Simulation summary

Co5Pt4 (I4/mmm)
functional: MACE-MPA-0 (machine-learned potential)
single-crystal elastic constant C44: 144.2 GPa
Poisson's ratio (Voigt–Reuss–Hill average): 0.299
polycrystalline longitudinal elastic wave velocity vl: 5.028 km s⁻¹
transverse wave speed cT in a polycrystalline solid: 2.693 km s⁻¹
Debye temperature from elastic wave velocities: 378.1 K

Heusler TiCo2Al, substitutional tungsten on the titanium site (WTi), 1 in 8
functional: SevenNet-l3i5 (machine-learned potential)
substitutional energy: 1.91 eV

monoclinic Y6TaNbO14 (No. 12), neutral oxygen vacancy defect (VO) (site 4 of 5), 44-atom cell
functional: WC
net magnetic moment of the simulation cell (spin only): 0.000 Bohr magnetons
maximum atom-resolved spin moment: 0.600 Bohr magnetons

Ir2Pt, (010)-oriented slab, about 12 Å thick, with Co for the outermost Ir
functional: DFT-r2SCAN
total magnetic moment per atom: 0.51 Bohr magnetons per atom

trigonal NaCu4S4 (No. 164)
functional: DFT-PBEsol
density of electronic states g(E) within roughly 0.4 eV on either side of the Fermi level: 0.264 states/eV per atom

Pb5SnSeS5 (Pm)
functional: DFT-HSE06
crystal density: 7.185 g/cm^3
mean NN distance: 2.869 angstrom
unit-cell parameter a: 7.354 angstrom
lattice parameter b: 4.223 angstrom
unit-cell parameter c: 10.38 angstrom
conventional-cell β: 90.33 deg

TiMo5Al2 (R-3m), neutral Mo vacancy (next to 4 Al, 9 Mo and 1 Ti), 32-atom cell
functional: DFT-r2SCAN
density of electronic states g(E) within roughly 0.4 eV on either side of the Fermi level: 0.775 states/eV per atom

CaCu2As2 (P-3m1), (11-20) surface, 8.0 Å film
functional: DFT-HSE06
calculated electronic band gap: 0.00 eV

Nb2AlC MAX phase (P63/mmc), Ge substituting for Nb, 1 in 16
functional: DFT-HSE06
density of electronic states g(E) within roughly 0.4 eV on either side of the Fermi level: 0.308 states/eV per atom

HgSe (Pmn21), (100) surface, 9.8 Å film
functional: mTASK
electron affinity: 4.54 eV

hexagonal NiIn6Bi2 (No. 189), (10-10) surface, 13.8 Å film
functional: DFT-r2SCAN
work function Φ: 4.23 eV

monoclinic K2AgAuS2 (No. 12), (010) surface, 9.5 Å film
functional: DFT-PBEsol
ionization potential (IP): 4.49 eV

trigonal NbW3S5Se3 (No. 156)
functional: GAM
density of electronic states g(E) within roughly 0.4 eV on either side of the Fermi level: 0.212 states/eV per atom

hexagonal ordered ScTe0.5Se0.5 (No. 187), (11-20) surface, 7.7 Å film
functional: HISS
remark: doubtful: it includes the strain energy of another functional's geometry
γ_surf: 0.77 J m⁻²

monoclinic PdAu3Al (No. 12)
functional: DFT-HSE06
density of electronic states g(E) within roughly 0.2 eV on either side of the Fermi level: 0.238 states/eV per atom

tetragonal CoNi2Cu (No. 123), substitutional palladium on the copper site (PdCu), 1 in 8
functional: DFT-PBEsol
substitutional energy: 0.08 eV

Sr2Ca2La4In7Sn (R-3m), far pair
functional: GAM
density of electronic states g(E) within roughly 0.4 eV on either side of the Fermi level: 0.852 states/eV per atom

monoclinic MnAsSe (No. 14), (001) surface, 5.3 Å film
functional: DFT (LDA)
calculated electronic band gap: 0.00 eV

cubic Ra2CaSeO6 (No. 225), (110) surface, 5.9 Å film
functional: DFT-HSE06
ionization potential (IP): 5.50 eV

tetragonal MgPt5As (No. 123), substitutional silver on the magnesium site (AgMg), 1 in 4
functional: OFR2
substitutional energy: 2.89 eV

monoclinic ordered InAs0.4Sb0.6 (No. 8), neutral indium-on-antimony antisite (InSb) (site 1 of 2), 30-atom cell, from the pure elements
functional: DFT (LDA)
remark: doubtful: it includes the strain energy of another functional's geometry
defect formation energy: 1.41 eV

monoclinic BaCuBSe3 (No. 12), (100) surface, 5.1 Å film
functional: HSE12s+SOC
calculated electronic band gap: 1.93 eV

tetragonal YPd2Ge2 (No. 139), (100) surface, 8.4 Å film
functional: rev-vdW-DF2
work function Φ: 4.50 eV

tetragonal MoFe3Si2 (No. 123)
functional: DFT-r2SCAN
unit-cell parameter a: 2.716 angstrom
unit-cell parameter c: 8.971 angstrom
crystal density: 8.022 g/cm^3
mean NN distance: 2.382 angstrom
mean Mo–neighbor distance (12 nearest neighbors): 2.652 angstrom

tetragonal MgTl2SnS4 (No. 121), substitutional bismuth on the tin site (BiSn), 1 in 4
functional: WC
net magnetic moment of the simulation cell (spin only): 0.968 Bohr magnetons
maximum atom-resolved spin moment: 0.194 Bohr magnetons

monoclinic Sr2Ta2O7 (strontium pyrotantalate) (No. 12), (110) surface, 16.7 Å film
functional: HSE12s+SOC
remark: doubtful: it includes the strain energy of another functional's geometry
γ_surf: 0.60 J m⁻²

PbSnSSe (P21/m), (010) surface, 8.4 Å film
functional: DFT-HSE06
ionization potential (IP): 5.08 eV

triclinic NaCuZr2F11 (No. 2), neutral fluorine vacancy defect (VF) (site 1 of 6), 30-atom cell
functional: PBEsol+DMFT
largest long-lived d-shell local moment in the paramagnetic state: 0.976 Bohr magnetons
largest instantaneous d-shell magnetic moment: 0.994 Bohr magnetons

triclinic MnHgC4N4Se4 (No. 1)
functional: DFT-HSE06
remark: doubtful: it relaxed to a cell whose proportions differ from the given one's by over 8%
calculated maximum gap around the Fermi energy: 3.403 eV
calculated occupied-unoccupied gap: 3.403 eV
maximum atom-resolved spin moment: 4.259 Bohr magnetons

rhombohedral ordered InP0.8As0.2 (No. 166), (11-20) surface, 7.7 Å film
functional: DFT-HSE06
calculated electronic band gap: 0.00 eV

A15 Ta3Au, substitutional manganese on the tantalum site (MnTa), 1 in 24
functional: DFT-r2SCAN
unit-cell parameter a: 5.199 angstrom
average bond length at the dopant site (14 nearest neighbors): 3.010 angstrom
relative change in volume per atom: -0.590 %

Nb8Co (I4/mmm), (100) surface, 19.2 Å film
functional: DFT-PBEsol
γ_surf: 2.80 J m⁻²